First-principles data

| Compound | Case | Theory | Remark | Δd_1,2/d_bulk (cation layers counted from the surface, average of both surfaces) [%] | Δd_3,4/d_bulk (cation layers counted from the surface, average of both surfaces) [%] |
|---|---|---|---|---|---|
| free-standing (010) slab of polar orthorhombic (Pca21) Hf0.5Zr0.5O2 with 6 cation layers | polar axis c, Hf and Zr in alternate planes, with 4 H2O taken up on each face per 27 Å² cell | r²SCAN+rVV10 | not checked against measurements | -1.6 | -0.3 |